With r2SCAN+rVV10, we obtain for rhombohedral Sr2SbI (space group No. 160) a ρ_calc of 4.38 g cm⁻³, a decomposition energy ΔE_d (compound minus competing phases) of 70 meV atom⁻¹ and an E_coh of 3.55 eV/atom.
Calculations on monoclinic KFe2AuTe4 (space group No. 3) with r2SCAN linear response yield a Curie-Weiss temperature from linear response of -1603 K.
Calculations on orthorhombic CuNbS3 (space group No. 62) with r2SCAN+rVV10 yield an energy released on O2 uptake of 5.16 eV per molecule and an O2 uptake by weight in the first reaction step of 10.6 %.
With a learned potential, on a structure that the potential relaxed and DFT didn't, we obtain for monoclinic NaMoF4 (space group No. 5) a V_MLIP (MLIP-relaxed geometry, not DFT-relaxed) of 14.78 Å^3/atom, a formation energy from a machine-learning potential on its own relaxed structure without DFT relaxation of -2.518 eV/atom and an energy relative to competing phases from a machine-learning potential, on a geometry optimized with the potential but not with DFT of 111 meV atom⁻¹.